First-principles data

formula; space group; functional; result
ScPd6In; P4/mmm, tetragonal; r2SCAN; "states at the Fermi level per eV per atom of its element (Sc 3d) 0.41; states at the Fermi level per eV per atom of its element (Pd 4d) 0.64; states at the Fermi level per eV per atom of its element (In 5s) 0.23; states at the Fermi level per eV per atom of its element (In 5p) 0.17"
Na3IO4; Pmn21, orthorhombic; r2SCAN; volume 13.5 Å³ per atom
Y2Pt4GaAl3; P-4m2, tetragonal; r2SCAN; "interband ε2 (0.5 eV) 78; interband ε2 (0.75 eV) 55; interband ε2 (1 eV) 43; interband ε2 (1.25 eV) 30; interband ε2 (1.5 eV) 23; interband ε2 (2 eV) 14"
BaCuScTe2Se; Cmcm, orthorhombic; r2SCAN+rVV10; "electron density of states mass 0.58 m_e; effective density of conduction states at 300 K 1.1e+19 per cm³; distance to the next conduction band 0.32 eV; hole mass 0.46 m_e; hole density of states mass 0.52 m_e; effective density of valence states at 300 K 9.3e+18 per cm³"
La2RuPd3Ge4; P-4m2, tetragonal; r2SCAN; "interband ε2 (0.5 eV) 51; interband ε2 (0.75 eV) 45; interband ε2 (1 eV) 34; interband ε2 (1.25 eV) 25; interband ε2 (1.5 eV) 22; interband ε2 (2 eV) 16"
Rb3SmCl6; P21/c, monoclinic; r2SCAN+rVV10; "hole mass (at 5° from the normal to the ab plane) 6.1 m_e; hole mass (along b) 19 m_e; hole mass (at 5° from a) 26 m_e"
BaZnGa6; P4/mmm, tetragonal; r2SCAN; "permittivity at 633 nm (ε1) -3.6; permittivity at 633 nm (ε2) 22"
SrCa2Pd2Pt7; R-3m, rhombohedral; r2SCAN; calculated band gap with spin-orbit coupling 0.00 eV